{"compound": "the reactant complex of the gas-phase ligand exchange Ta(N(CH3)2)5 + AlH(CH3)2 → TaH(N(CH3)2)4 + Al(N(CH3)2)(CH3)2", "system": "singlet", "method": "ωB97X-D3(BJ)", "r_Al–N (bond formed during the reaction) [Å]": 1.93, "Mayer bond order (MBO) of the Al–N bond created during the reaction": 0.63}